## TaW2Si6 (C222)
r2SCAN results
E<sub>form</sub>: -0.3 eV atom⁻¹

## AuCd<sub>7</sub>Sb<sub>16</sub> (213) (I222, #23)
r²SCAN+rVV10 results
surface energy: 0.5 J/m2

## TiNiGe (101) (Pnma, #62)
the study of adsorption in HSE06 (starting from r²SCAN's structures) results
adsorption energy E<sub>ads</sub> of N at the HSE06 level: -2.17 eV
adsorption energy E<sub>ads</sub> of O at the HSE06 level: -2.55 eV
ΔΔE_ads(N − O) from HSE06 hybrid DFT: 0.388 eV

## HgGa<sub>2</sub>Te<sub>2</sub> (R-3m, #166)
vdW-DF3-opt2 results
V/N: 32 Å^3/atom